Computed values

La4Pt3As2Te2 in Imm2 | DFT (PBE) | net magnetic moment μ 0.00 μ_B/atom
HfNi12Ga3 in P4/mmm | r2SCAN meta-GGA (remark: the magnetic order is undecided) | net magnetic moment μ 0.16 μ_B/atom
GdSeF in P4/nmm | r2SCAN meta-GGA | net magnetic moment μ 0.00 μ_B/atom
Fe3F8 in C2/m | r2SCAN+U | net magnetic moment μ 0.55 μ_B/atom
Sr2GeP4 in P-4c2 | r2SCAN meta-GGA | net magnetic moment μ 0.00 μ_B/atom
LiAg3S2 in Ibam | r2SCAN+rVV10 | net magnetic moment μ 0.00 μ_B/atom
Ba3SrSnTeS4 in P4/nmm | r2SCAN meta-GGA | net magnetic moment μ 0.00 μ_B/atom
Ba4Ir4CdTl in Pmmm | r2SCAN meta-GGA | net magnetic moment μ 0.00 μ_B/atom
B2 YIr | r2SCAN meta-GGA | net magnetic moment μ 0.00 μ_B/atom
NbPdSi in Pnma | DFT (PBE) | net magnetic moment μ 0.00 μ_B/atom
Mn6Pt2N in P4/mmm | DFT (PBE) | net magnetic moment μ 0.00 μ_B/atom
Hf3Ir2PdAl3 in P-62m | DFT (PBE) | net magnetic moment μ 0.00 μ_B/atom